Simulation summary

Formula & Symmetry & System & Functional & Remark & Result \\
\hline
tetragonal Al6Ni4CoIr & I4mm & - & PET-OMat-S (machine-learned potential) & - & lowest optical phonon at the zone centre (negative if imaginary) 114.5 cm⁻¹ \\
monoclinic AgAuCl5 & C2/m & - & GGA-PBEsol & - & formation energy -0.36 eV/atom \\
orthorhombic Ru2Ir3Cr & Amm2 & -1% uniaxial strain along [010] & SevenNet-0 (machine-learned potential) & - & volume 13.8 Å³/atom \\
tetragonal Pt6TiIn & P4/mmm & - & LDA & - & density of states within about 0.2 eV of the Fermi level 0.548 states/eV per atom \\
Ag2ZnSnS3Te & Cm & - & MN15 & - & calculated band gap 2.31 eV \\
hexagonal Mn2Ge & P63/mmc & -2% uniaxial strain along [0001] & PET-OMat-S (machine-learned potential) & - & volume 12.7 Å³/atom \\
NbWRu2Ni4Si10 & C2 & at 4.5 GPa & LAK & - & density of states within about 0.4 eV of the Fermi level 0.219 states/eV per atom \\
hexagonal Co6MoTi & P-6m2 & -1% biaxial strain in the (0001) plane & LDA & - & density of states within about 0.2 eV of the Fermi level 0.940 states/eV per atom \\
trigonal ZnCd2Mg3S6 & P3m1 & - & GGA-PBEsol & - & bulk modulus 61 GPa \\
cubic Cu4As6N12O & I-43m & at 3 GPa & GGA-PBEsol & - & density of states within about 0.4 eV of the Fermi level 0.566 states/eV per atom; spin polarisation near the Fermi level -16.19 %; largest spin moment on one atom 0.281 μB \\
orthorhombic Be4CdS2Se3 & Imm2 & - & GGA-PBEsol & doubtful & electron effective mass 0.48 m_e \\
monoclinic Ga2In2Te3Se3 & Cm & on the lattice of In2Ga2Te3S3 & rev-vdW-DF2 & - & calculated smallest direct gap 0.240 eV \\
Ca2TaZrO6 & R3 & - & MACE-MPA-0 (machine-learned potential) & - & elastic constant C44 62.98 GPa; Poisson's ratio (Hill average) 0.328; longitudinal speed of sound in a polycrystal 6.054 km/s; transverse speed of sound in a polycrystal 3.061 km/s; elastic Debye temperature 432.0 K \\
cubic InCo7 & Fm-3m & at 5 GPa & MN15-L & - & calculated band gap 0.00 eV \\
hexagonal VHf6Sb2 & P-62m & at 3 GPa & r²SCAN & - & volume 20.5 Å³/atom \\
monoclinic TaZr3Se8 & P2/m & - & rVV10 & - & volume 25.7 Å³/atom \\
orthorhombic PdGeS & Pca21 & -0.75% biaxial strain in the (010) plane & GGA-PBEsol & doubtful: the gap is so narrow that the bands may be inverted & electron effective mass 0.16 m_e \\
tetragonal CuAgCs2Br6 & I4/mmm & +2% biaxial strain in the (001) plane & MN12-SX & - & calculated smallest direct gap 0.619 eV \\
orthorhombic Sn2Pt4LuLa3 & Amm2 & - & r²SCAN & - & density of states within about 0.2 eV of the Fermi level 0.497 states/eV per atom \\
monoclinic Cd3SnS4 & Pm & - & TM & - & volume 25.1 Å³/atom \\
Ti4AlN3 & P63/mmc & -2.4% biaxial strain in the (0001) plane & GGA-PBEsol & - & strain normal to the (0001) plane 1.380 % \\
CrCo5 & Cmmm & - & MACE-MPA-0 (machine-learned potential) & - & volume 10.8 Å³/atom \\
monoclinic Ni3CoTi4 & Cm & Cm order with 50% unlike pairs & r²SCAN & - & density of states within about 0.4 eV of the Fermi level 0.731 states/eV per atom \\
monoclinic WSnSe4 & P2/m & - & rev-vdW-DF2 & - & density of states within about 0.2 eV of the Fermi level 0.395 states/eV per atom \\